With r²SCAN with HSE06 band edges, we obtain for Mo2N on Ge(110) (remark: this method failed its lab check) a Schottky barrier Φn of 0.69 eV and a Schottky barrier Φp of -0.04 eV.
With DFT (r2SCAN), we obtain for B-doped Y3Ge5(0001)/Ge(111) interface (B on Ge site) (incorporated dose: 1.2x10^14 at/cm2) (remark: the Fermi level reaches a band edge; an idealized interface; this method failed its lab check) a ΔΦBn (doped − undoped) of 0.37 eV.
With dielectric-dependent PBE0, we obtain for the BeO/single-layer MoTe2 heterojunction (remark: a learned potential made the glass; this method failed its lab check) a theoretical insulator band gap of 8.335 eV.
Calculations on chlorine interstitial at the ScSi(010)/Si(001) interface (incorporated dose: 1.69x10^14 at/cm2) with DFT (r2SCAN) (remark: another sort of site lies lower; the Fermi level reaches a band edge; a lone dopant may differ; an idealized interface; this method failed its lab check) yield a Schottky barrier height for electrons, φBn of -0.02 eV and a ΦBp of 0.80 eV.
With r²SCAN+rVV10, we obtain for Rh(111) bonded to WSi2(110) (molybdenum disilicide structure) an equilibrium interface separation deq of 1.98 Å.
Calculations on Co(0001) bonded to BeO(10−10) (wurtzite structure) with r²SCAN+rVV10 (remark: this method failed a lab check: a work of adhesion's change between two substrates) yield an interface separation energy of 0.86 J m-2, a min(W_sep, 2γ_metal) of 0.86 J m-2 and an equilibrium contact angle of 132 °.
Calculations on La2SiO5(100) on Ta(100) with r²SCAN+rVV10 (remark: carriers leaked into the film; an idealized interface; this method failed its lab check) yield a frozen-ion A/C of the interface of -3.1 m²/F and a ΔEOT in the optical (ion-clamped) limit of -1.1 Å.
Calculations on substitutional Be on Ge or Si sites at the Si0.5Ge0.5/Ge(001) interface (incorporated dose: 1.55x10^14 at/cm2) with DFT (r2SCAN) (remark: the alloy is an ordered stand-in) yield a ΔE vs. main interface site (Ge site, Ge interior) of -0.07 eV, a relative energy ΔE (Ge site, Ge atomic layer 6, main interface site = 0) of -0.05 eV, an energy difference ΔE (substitutional site in the 3rd Ge atomic plane minus main interfacial site) of 0.00 eV, an E(Ge site, 2nd atomic layer of Ge) − E(main interface site) of 0.04 eV, a ΔE vs. main interface site (Ge site, atomic layer 1 of Ge) of 0.18 eV and a ΔE vs. main interface site (Si site, Si0.5Ge0.5 atomic layer 1) of 0.20 eV.
Calculations on LaP(100) grown on AlGaAs2(100) [zincblende (110)] with r²SCAN+rVV10 with HSE06 band edges yield a valence-band offset (LaP minus AlGaAs2) of 0.50 eV and a conduction-band offset (LaP minus AlGaAs2) of -1.17 eV.
With a dielectric-dependent hybrid + spin-orbit coupling, we obtain for Sr0.5Pb0.5HfO3/BaZr0.25Ti0.75O3 on Sr0.5Pb0.5HfO3(001) (remark: this method failed a lab check: barrier for electrons) a conduction-band offset (BaZr0.25Ti0.75O3 minus Sr0.5Pb0.5HfO3) of -1.441 eV.
Calculations on rhombohedral MoS2(0001) grown on Ba3MgNb2O9(0001) with r²SCAN+rVV10 with HSE06 band edges yield a valence-band offset (MoS2 minus Ba3MgNb2O9) of -0.04 eV and a conduction-band offset (MoS2 minus Ba3MgNb2O9) of -2.89 eV.
With r²SCAN+rVV10, we obtain for zinc-blende BN(100) on CoAsS(010) a work of separation per unit area of 1.31 J m-2, a shortest nearest-neighbor distance across the interface of 1.87 Å and a potential step due to the interface dipole of -0.57 eV.
Calculations on AlF3(0001) grown on PbO(100) with r²SCAN+rVV10 with HSE06 band edges yield a valence-band offset (AlF3 minus PbO) of -8.96 eV and a conduction-band offset (AlF3 minus PbO) of -1.12 eV.
With r²SCAN with HSE06 band edges, we obtain for the Nb3Sn/c-BN(110) metal-semiconductor junction (remark: this method failed its lab check) a Schottky barrier Φn of 2.93 eV and a Schottky barrier Φp of 2.85 eV.
With r²SCAN+rVV10, we obtain for LaZn(110) on Mo(110) a work of separation per unit area of 3.06 J m-2, a shortest nearest-neighbor distance across the interface of 2.65 Å and a ΔΦ (LaZn relative to Mo) of -1.47 eV.
With r²SCAN+rVV10 with HSE06 band edges, we obtain for MgAl2O4(100) grown on SmSF(001) (remark: 4f levels left out) a valence-band offset (MgAl2O4 minus SmSF) of -2.10 eV and a conduction-band offset (MgAl2O4 minus SmSF) of 3.13 eV.
Calculations on Bi on InP(110) with DFT (r2SCAN) yield an interface energy E_int of 0.56 J m-2.
With r²SCAN with HSE06 band edges, we obtain for the ScGa2/4H-SiC(000-1) metal-semiconductor junction (remark: this method failed its lab check) a Schottky barrier Φn of 1.36 eV and a Schottky barrier Φp of 1.78 eV.
Calculations on P21/c Pd7Se2(100) on P6/mmm TiB2(0001) with r²SCAN+rVV10 yield a work of separation per unit area of 4.55 J m-2, a shortest nearest-neighbor distance across the interface of 2.43 Å and a ΔΦ (Pd7Se2 relative to TiB2) of 0.15 eV.
Calculations on TiAl3(101) on CuInTe2(110) with r²SCAN+rVV10 (remark: this method failed a lab check: work of separation) yield a work of separation per unit area of 1.83 J m-2.
Calculations on the BeO/InP heterojunction with dielectric-dependent PBE0 (remark: a learned potential made the glass; this method failed its lab check) yield a theoretical insulator band gap of 8.335 eV.
Calculations on the HfNi2Ga/O-terminated diamond(001) metal-semiconductor junction with DFT (r2SCAN) yield an interface energy E_int of -3.66 J m-2.
Calculations on the Mg0.8Si0.2O1.2/Si heterojunction with r²SCAN with hybrid band edges (remark: a learned potential made the glass; this method failed its lab check) yield a ΔEc (Mg0.8Si0.2O1.2 relative to Si) of 1.519 eV and a ΔEv (hole barrier) of 3.977 eV.
Calculations on Si2N2O(110) grown on InSe(0001) [P63/mmc] with r²SCAN+rVV10 with HSE06 band edges yield a valence-band offset (Si2N2O minus InSe) of -0.81 eV and a conduction-band offset (Si2N2O minus InSe) of 4.72 eV.